Formula  Case  Theory  Remark  Result
amorphous MoO3 with an OH density of 4.1 nm⁻², as a model of native Mo oxide  reaction C2H5O* + H2 → EtOH + H* at a full inhibitor layer of ethanol (bound by EtOH + OH* → C2H5O* + H2O; 3.4 per nm²), 1.46 nm² cell  optB88-vdW//r2SCAN+rVV10  r2SCAN+rVV10 missed its lab check on layers' densities and losses; one patch of a glass that a learned potential made  activation energy from the adsorbed state 1.62 eV; transition-state energy relative to the separated reactants 1.45 eV; reaction energy from the separated reactants to the adsorbed products 1.41 eV; reaction energy including product desorption, relative to the separated reactants 1.85 eV; product desorption energy 0.44 eV
Si(100)-(2×1) surface with one NH2 and one H per dimer and all NH2 groups aligned on one side of the row  reaction N-H* + MoCl5 → N-MoCl4* + HCl, 1.18 nm² cell  rev-vdW-DF2//r2SCAN+rVV10  r2SCAN+rVV10 missed its lab check on barriers; a higher saddle may lie on the way; includes a rearrangement of the surface; the adsorbed molecule has a nearly broken bond; the saddle covers only part of the step; the saddle may be that of another motion  activation energy from the adsorbed state 0.62 eV
TiN(111) with θ(O) = 1 at the next N sites and θ(H) = 1/3 on top of the O  reaction O-H* + Ru(dmbd)(CO)3 → O-Ru(CO)3(dmbd·H)* (Ru(dmbd)(CO)3 = tricarbonyl(2,3-dimethylbutadiene)ruthenium), 0.93 nm² cell  optB88-vdW//r2SCAN+rVV10  r2SCAN+rVV10 missed its lab check on barriers; crowded by its periodic images  activation energy from the adsorbed state 1.54 eV; transition-state energy relative to the separated reactants 0.59 eV
bare tungsten(110)  reaction MoCl5 → MoCl5* (between the inhibitors) at a full inhibitor layer of 1-octanethiol (bound by OctSH → C8H17S* + ½ H2; 6.1 per nm²), less one molecule per cell,, 1.48 nm² cell  r2SCAN+rVV10  not checked against measurements; the adsorbed precursor is ionized, so this holds only at about one per cell; the inhibitors move aside, over an unknown barrier; the top may be a constrained point on the way into the layer  activation energy from the adsorbed state 0.41 eV
Ru(0001), with a quarter layer of O in hcp hollows (2×2)  reaction HfCp(NMe2)3 → Hf(NMe2)3* + C5H5* (HfCp(NMe2)3 = (cyclopentadienyl)tris(dimethylamido)hafnium), 1.01 nm² cell  rev-vdW-DF2//r2SCAN+rVV10  r2SCAN+rVV10 missed its lab check on barriers; crowded by its periodic images; from a constrained structure, not a true saddle; the adsorbed molecule has a nearly broken bond  activation energy from the adsorbed state 0.71 eV
α-cristobalite SiO2(101) with 4.9 Cl per nm²  reaction Cl* + HfCp(NMe2)3 → NMe2* + Hf(C5H5)Cl(NMe2)2 (HfCp(NMe2)3 = (cyclopentadienyl)tris(dimethylamido)hafnium), 1.63 nm² cell  ωB97M-V//r2SCAN+rVV10  r2SCAN+rVV10 missed its lab check on barriers; a lower path may exist  activation energy from the adsorbed state 0.81 eV; transition-state energy relative to the separated reactants 0.08 eV
amorphous HfO2 with 6.7 OH/nm²  reaction Mo(cht)(CO)3 → Mo(cht)(CO)2* + CO (Mo(cht)(CO)3 = tricarbonyl(cycloheptatriene)molybdenum), 1.19 nm² cell  r2SCAN+rVV10  this method missed its lab check on barriers; one patch of a glass that a learned potential made; the saddle may be that of another motion  activation energy from the adsorbed state 1.61 eV; transition-state energy relative to the separated reactants 0.39 eV
Si0.5Ge0.5(100)-2×1 surface with one hydrogen atom bonded to each end of every dimer  reaction Ge-H* + Hf(NEtMe)4 → Ge-Hf(NEtMe)3* + HNEtMe (Hf(NEtMe)4 = tetrakis(ethylmethylamido)hafnium), 1.22 nm² cell  HSE06-D3(BJ)//r2SCAN+rVV10  r2SCAN+rVV10 missed its lab check on barriers; crowded by its periodic images; one random arrangement of the alloy  activation energy from the adsorbed state 0.34 eV; transition-state energy relative to the separated reactants -0.68 eV
bare molybdenum(110)  reaction Ru(cymene)(chd) → C16H21Ru* + H* (by C-H scission; Ru(cymene)(chd) = (1,3-cyclohexadiene)(p-cymene)ruthenium), 1.12 nm² cell  rev-vdW-DF2//r2SCAN+rVV10  r2SCAN+rVV10 missed its lab check on barriers; crowded by its periodic images; the adsorbed molecule has a nearly broken bond  activation energy from the adsorbed state 1.72 eV
amorphous WO3 with 4.1 OH per nm² (a model of tungsten's native oxide), carrying the product of O-H* + Ru(EtCp)(dmpd) → O-Ru(EtCp)* + Hdmpd  reaction Ru(EtCp)* + H2 → RuH* + EtCpH, 1.46 nm² cell  optB88-vdW//r2SCAN+rVV10  not checked against measurements; a lower path may exist; one patch of a glass that a learned potential made; the precursor's own reaction is doubtful  activation energy from the adsorbed state 1.04 eV; transition-state energy relative to the separated reactants 0.69 eV
amorphous-like RuO2 layer on Ru(0001) with 3.8 surface OH per nm² (modelling Ru's native oxide)  reaction MoO2Br2 → MoO2Br* + Br*, 1.57 nm² cell  r2SCAN+rVV10  this method missed its lab check on barriers; includes a change of the surface's moments; one patch of a glass that a learned potential made; the adsorbed molecule has a nearly broken bond; the saddle may be that of another motion  activation energy from the adsorbed state 1.36 eV
bare copper(111)  reaction Ru(dmpd)2 → Ru(dmpd)* + dmpd* (Ru(dmpd)2 = bis(2,4-dimethylpentadienyl)ruthenium), 1.48 nm² cell  rev-vdW-DF2//r2SCAN+rVV10  r2SCAN+rVV10 missed its lab check on barriers; from a constrained structure, not a true saddle  activation energy from the adsorbed state 1.74 eV; transition-state energy relative to the separated reactants 0.90 eV
bare amorphous Al2O3 surface  reaction Ru(dmbd)(CO)3 → RuC9H10O3* (in which its C bonds to the surface's O; Ru(dmbd)(CO)3 = tricarbonyl(2,3-dimethylbutadiene)ruthenium), 1.11 nm² cell  optB88-vdW//r2SCAN+rVV10  r2SCAN+rVV10 missed its lab check on barriers; one patch of a glass that a learned potential made  activation energy from the adsorbed state 0.57 eV; transition-state energy relative to the separated reactants -0.75 eV
bare rhodium(111)  reaction MoO2Cl2 → MoOCl2* + O*, 0.99 nm² cell  r2SCAN+rVV10  this method missed its lab check on barriers; r2SCAN+rVV10's magnetism here may be an artefact  activation energy from the adsorbed state 0.67 eV; transition-state energy relative to the separated reactants -1.64 eV
a-Si3N4 with 4.3 F/nm² and 4.3 NH/nm²  reaction RuCp2 → Ru(C5H5)* + C5H5* (opening one of the surface's Si-N bonds; RuCp2 = bis(cyclopentadienyl)ruthenium), 1.16 nm² cell  HSE06-D3(BJ)//r2SCAN+rVV10  r2SCAN+rVV10 missed its lab check on barriers; a higher saddle may lie on the way; crowded by its periodic images; its edge-sharing tetrahedra may be unusually reactive; one patch of a glass that a learned potential made; the saddle covers only part of the step; the slab has a lower form  activation energy from the adsorbed state 3.00 eV; transition-state energy relative to the separated reactants 2.23 eV
OH-functionalized 4H-SiC(0001) with one group on each top-layer Si atom  reaction O-H* + Mo(PhEt)2 → O-Mo(PhEt)(PhEt·H)* (Mo(PhEt)2 = bis(ethylbenzene)molybdenum), 0.98 nm² cell  HSE06-D3(BJ)//r2SCAN+rVV10  r2SCAN+rVV10 missed its lab check on barriers; a lower path may exist; an electron probably moves on adsorption; crowded by its periodic images; on the hexagonally stacked one of this polytype's two terraces  activation energy from the adsorbed state 2.59 eV